At the LDA level, Co4AgSe8(001) (F-43m, #216) (thickness t = 14.9 Å) shows a density of states within about 0.2 eV of the Fermi energy of 0.607 states/eV per atom.
According to TM, VPt3(0001) (P63/mmc, #194) (thickness t = 8.9 Å) has a density of states within about 0.2 eV of the Fermi energy of 0.771 states/eV per atom, a spin polarisation near the Fermi level of 48.62 % and a largest atomic spin magnetic moment of 1.325 μ_B.
According to LDA, the (001) surface plane of Mo (molybdenum) (Pm-3n, #223) (thickness t = 10.6 Å) has a density of states within about 0.2 eV of the Fermi energy of 0.889 states/eV per atom.
According to r²SCAN+rVV10, PdNi4Cu4(110) (I4/mmm, #139) (thickness t = 10.7 Å) has a density of states within about 0.2 eV of the Fermi energy of 0.809 states/eV per atom, a spin polarisation near the Fermi level of -53.99 % and a largest atomic spin magnetic moment of 0.886 μ_B.
According to rVV10, ScHCl (R-3m, #166) has a density of states within about 0.2 eV of the Fermi energy of 0.222 states/eV per atom.
According to MS-B86bl, anti-CdCl2-type yttrium hypocarbide(10-11) (thickness t = 6.1 Å) has a density of states within about 0.2 eV of the Fermi energy of 1.235 states/eV per atom.
According to r2SCAN, the (100) surface of Ca3Zn (Pnma) (11.8 Å film) has a density of states within about 0.2 eV of the Fermi energy of 1.033 states/eV per atom.
At the LDA level, Ni3Ge (Pmmn) shows a density of states within about 0.2 eV of the Fermi energy of 0.650 states/eV per atom.
At the PBEsol level, Co2Ni3Al2(100) (C2/m, #12) (thickness t = 11.2 Å) shows a density of states within about 0.2 eV of the Fermi energy of 1.056 states/eV per atom, a spin polarisation near the Fermi level of -44.44 % and a largest atomic spin magnetic moment of 1.538 μ_B.
According to vdW-DF3-opt2, BaPt2As2(100) (I4/mmm, #139) (thickness t = 4.5 Å) has a density of states within about 0.2 eV of the Fermi energy of 0.911 states/eV per atom.
At the LDA level, the (110) surface of PtGaGe (F-43m) (4.2 Å film) shows a density of states within about 0.2 eV of the Fermi energy of 0.379 states/eV per atom.
At the optPBE-vdW level, Ti2Ru3Ni2Al3(110) (P4mm, #99) (thickness t = 8.5 Å) shows a density of states within about 0.2 eV of the Fermi energy of 0.556 states/eV per atom.
According to HSE06, SrMgAl4(10-10) (P6/mmm, #191) (thickness t = 16.1 Å) has a density of states within about 0.2 eV of the Fermi energy of 0.503 states/eV per atom.
According to HSE06, CaPd2Sb(100) (Pnma, #62) (thickness t = 11.3 Å) has a density of states within about 0.2 eV of the Fermi energy of 0.424 states/eV per atom.
At the PBEsol level, the (110) surface of Ti3Co5Al2 (P4/mmm) (4.1 Å film) shows a density of states within about 0.2 eV of the Fermi energy of 0.796 states/eV per atom and a largest atomic spin magnetic moment of 0.000 μ_B.
According to r²SCAN+SOC, Pt7Ag2(0001) (P-31m, #162) (thickness t = 6.9 Å) (remark: doubtful) has a density of states within about 0.2 eV of the Fermi energy of 1.221 states/eV per atom.
According to r2SCAN, Mg2MnPd3(10-10) (P-3m1, #164) (thickness t = 11.4 Å) (remark: not the ground state) has a density of states within about 0.2 eV of the Fermi energy of 0.377 states/eV per atom.
At the HSE06 level, La2Ru2Al (Immm, #71) shows a density of states within about 0.2 eV of the Fermi energy of 0.462 states/eV per atom.
According to r²SCAN+SOC, Hf3P(100) (I-4, #82) (thickness t = 10.6 Å) has a density of states within about 0.2 eV of the Fermi energy of 0.729 states/eV per atom.
At the LDA level, Ta5Mo (P-3m1, #164) shows a density of states within about 0.2 eV of the Fermi energy of 1.091 states/eV per atom.
According to r²SCAN+rVV10, Fe2Al(100) (I4/mmm, #139) (thickness t = 7.2 Å) has a density of states within about 0.2 eV of the Fermi energy of 0.456 states/eV per atom, a spin polarisation near the Fermi level of -22.50 % and a largest atomic spin magnetic moment of 2.958 μ_B.
At the HSE06 level, Zr6PdTe2(10-10) (P-62m, #189) (thickness t = 13.3 Å) shows a density of states within about 0.2 eV of the Fermi energy of 0.754 states/eV per atom.
According to PBEsol, the (100) surface of U2Ni2In (P4/mbm) (3.7 Å film) has a density of states within about 0.2 eV of the Fermi energy of 2.303 states/eV per atom, a spin polarisation near the Fermi level of 46.42 % and a largest atomic spin magnetic moment of 1.303 μ_B.
According to r2SCAN, TiAu2Zn2(001) (Cmcm, #63) (thickness t = 8.6 Å) has a density of states within about 0.2 eV of the Fermi energy of 0.600 states/eV per atom.
According to r2SCAN, Cs2AuCdO(010) (P21/m, #11) (thickness t = 7.3 Å) has a density of states within about 0.2 eV of the Fermi energy of 0.358 states/eV per atom.
According to HSE06, RhBi4(110) (P4/nbm, #125) (thickness t = 6.6 Å) has a density of states within about 0.2 eV of the Fermi energy of 0.313 states/eV per atom.
At the r²SCAN+SOC level, WIrRh(010) (P21/m, #11) (thickness t = 10.8 Å) shows a density of states within about 0.2 eV of the Fermi energy of 0.932 states/eV per atom.
At the PBEsol+SOC level, a (001) slab of VMo (approximately 12 Å thick, {100} in cubic notation, with chromium replacing the outermost molybdenum) (remark: doubtful) shows a density of states within about 0.2 eV of the Fermi energy of 0.986 states/eV per atom, a largest atomic spin magnetic moment of 2.061 μ_B and a maximum on-site orbital magnetic moment (absolute value) of 0.022 μ_B.
At the PBEsol level, Hf6VZn5(010) (Cmmm, #65) (thickness t = 6.9 Å) shows a density of states within about 0.2 eV of the Fermi energy of 1.088 states/eV per atom and a largest atomic spin magnetic moment of 0.000 μ_B.
According to HSE06, Fe6Co2N (I4/mmm, #139) has a density of states within about 0.2 eV of the Fermi energy of 0.131 states/eV per atom, a spin polarisation near the Fermi level of 24.99 % and a largest atomic spin magnetic moment of 3.148 μ_B.
At the r²SCAN+D3(BJ)-ATM level, ScTaGa (P4/nmm) shows a density of states within about 0.2 eV of the Fermi energy of 0.402 states/eV per atom.
At the WC level, a (10-10) slab of Sc3NiAl3Si2 (film thickness ~11 Å, plane indexed on the ordered lattice) shows a density of states within about 0.2 eV of the Fermi energy of 0.362 states/eV per atom.